Ca3PBr3 in Pm-3m, #221, -1.5% axial strain along [001] at fixed cross-section by HSE06 → computed smallest direct gap 2.455 eV
PdNiVTi5 in Pmm2, #25, +4.5% (100) biaxial strain by PET-OMat-S (machine-learned potential) → volume 16 Å³ per atom